Simulation summary

## formation of Si(CH3)(OC(CH3)(CHC(CH3)(O)))* and CH3* from Si(CH3)2(OC(CH3)(CHC(CH3)(O)))* on the Ru(0001) slab
harmonic transition-state theory on rev-vdW-DF2 results
remark: this method missed its lab check on barriers
log10 of the forward rate constant in s⁻¹ (200 °C): 10.2
log10 of the forward rate constant in s⁻¹ (300 °C): 10.7
log10 of the forward rate constant in s⁻¹ (400 °C): 11.0
log10 of the backward rate constant in s⁻¹ (300 °C, per site at unit coverages): 5.9

## reaction Ti(CH3CH(CH3)O)2(NH3)* → Ti(CH3CH(CH3)O)(NH3)* + CH3CH(CH3)O* on N/Ti-terminated TiN(100)
RPBE//rev-vdW-DF2 results
activation barrier from the adsorbed reactant: 1.30 eV